Simulation summary

formula & symmetry & system & method & remark & result \\
\hline
half-Heusler MgPtSb & F-43m & +1% biaxial strain in the (110) plane & HSE12s & - & density of states within about 0.2 eV of the Fermi energy 0.349 states/eV per atom; mean Fermi velocity ⟨vF⟩ 9.408 10⁵ m/s; strain-induced change in total energy 1.844 meV/atom; average in-plane normal stress (+ tensile, − compressive) 1.574 GPa \\
LaAl₂Si₂ & P3̄m1, no. 164 & ε_biax = +3% in the (0001) plane & r²SCAN-L & - & density of states within about 0.2 eV of the Fermi energy 0.371 states/eV per atom; strain-induced change in total energy 12.66 meV/atom; average in-plane normal stress (+ tensile, − compressive) 3.364 GPa \\
Ca₃Fe₂O₅ & Immm, no. 71 & - & rVV10 & - & density of states within about 0.2 eV of the Fermi energy 0.460 states/eV per atom; spin polarisation near the Fermi level -63.38 %; largest local spin magnetic moment μ_spin 2.569 μ_B \\
Au₂ZnGeSe₄ & I4̄2m, no. 121 & - & TM & - & density of states within about 0.2 eV of the Fermi energy 0.059 states/eV per atom \\
Mg2YNi2 & I4/mmm & - & r²SCAN+SOC & - & density of states within about 0.2 eV of the Fermi energy 0.609 states/eV per atom \\
CaYGe₂ & Amm2, no. 38 & in the unit cell of CaYSi₂ & LDA & - & density of states within about 0.2 eV of the Fermi energy 0.548 states/eV per atom; mean Fermi velocity ⟨vF⟩ 3.655 10⁵ m/s \\
ditungsten boride & I4/mcm, no. 140 & - & r²SCAN & - & density of states within about 0.2 eV of the Fermi energy 0.530 states/eV per atom \\
Cs₃AgTe & P6₃/m, no. 176 & [0001] axis strained by -1.5%, remaining dimensions unchanged & LDA & doubtful & density of states within about 0.2 eV of the Fermi energy 0.351 states/eV per atom \\
NbPd₄ & I4/m, no. 87 & ε_biax = -0.5% in the (001) plane & HSE06 & - & density of states within about 0.2 eV of the Fermi energy 0.528 states/eV per atom; strain-induced change in total energy 0.399 meV/atom; average in-plane normal stress (+ tensile, − compressive) -0.862 GPa \\
Y₃TaN₄ & Cmmm, no. 65 & - & OFR2 & - & density of states within about 0.2 eV of the Fermi energy 0.217 states/eV per atom \\
Ge₅Si₂C & Cmm2, no. 35 & - & GFN1-xTB (tight binding) & - & density of states within about 0.2 eV of the Fermi energy 0.176 states/eV per atom \\
BaAu₂ & P6/mmm, no. 191 & in the unit cell of BaCu₂ & PBEsol & - & density of states within about 0.2 eV of the Fermi energy 0.457 states/eV per atom; mean Fermi velocity ⟨vF⟩ 5.893 10⁵ m/s \\
ordered Hf₀.₅Zr₀.₅B₂ & Immm, no. 71 & in the unit cell of HfTaB₄ & PBEsol & - & density of states within about 0.2 eV of the Fermi energy 0.101 states/eV per atom; ħω_p (directional average) 4.675 eV; direction-averaged ρλ 21.80 10⁻¹⁶ Ω m² \\
Nb3CN2 & Amm2 & - & HSE06 & - & density of states within about 0.2 eV of the Fermi energy 0.174 states/eV per atom; G_VRH 175.7 GPa; Young's modulus (Voigt–Reuss–Hill average) 441.2 GPa; polycrystalline Poisson's ratio ν (Hill average) 0.256; polycrystalline longitudinal sound velocity 8.354 km/s; polycrystalline shear wave velocity 4.787 km/s \\
Ni3Zn3Si & R-3m & on the lattice of Ni3Zn3Ga & vdW-DF-C09 & doubtful & density of states within about 0.2 eV of the Fermi energy 0.477 states/eV per atom \\
GaAlNAs & P222₁, no. 17 & ε_biax = +2% in the (010) plane & r²SCAN & doubtful: the average over energy may be far from the value at the Fermi level itself, and can even change the other way & density of states within about 0.2 eV of the Fermi energy 0.123 states/eV per atom \\
Ba₂Ni₂SnSbGe₄ & Amm2, no. 38 & in the unit cell of Ba₂Pt₂SnSbGe₄ & PBEsol & - & density of states within about 0.2 eV of the Fermi energy 0.384 states/eV per atom \\
TaZn₂ & Immm, no. 71 & in the unit cell of TaPd₂ & r²SCAN+SOC & - & density of states within about 0.2 eV of the Fermi energy 0.897 states/eV per atom; mean Fermi velocity ⟨vF⟩ 3.157 10⁵ m/s \\
ZrRhAl₂ & P4/mmm, no. 123 & - & SCAN & - & density of states within about 0.2 eV of the Fermi energy 0.591 states/eV per atom; mean Fermi velocity ⟨vF⟩ 4.533 10⁵ m/s \\
NbWAl & I4mm & - & r²SCAN+SOC & - & density of states within about 0.2 eV of the Fermi energy 0.415 states/eV per atom; mean Fermi velocity ⟨vF⟩ 3.960 10⁵ m/s \\
CaPtGe & Imm2, no. 44 & - & PBEsol & - & density of states within about 0.2 eV of the Fermi energy 0.368 states/eV per atom; G_VRH 42.86 GPa; Young's modulus (Voigt–Reuss–Hill average) 112.4 GPa; polycrystalline Poisson's ratio ν (Hill average) 0.311; polycrystalline longitudinal sound velocity 4.211 km/s; polycrystalline shear wave velocity 2.206 km/s \\
Au₂AgZn & P4/mmm, no. 123 & - & MS-B86bl & - & density of states within about 0.2 eV of the Fermi energy 0.282 states/eV per atom; mean Fermi velocity ⟨vF⟩ 9.907 10⁵ m/s \\
L12 TaIr3 & Pm-3m & at 2 GPa & HISS & - & density of states within about 0.2 eV of the Fermi energy 0.188 states/eV per atom; mean Fermi velocity ⟨vF⟩ 8.847 10⁵ m/s \\
NbRuMo2 & F-43m & - & LAK & - & density of states within about 0.2 eV of the Fermi energy 0.878 states/eV per atom \\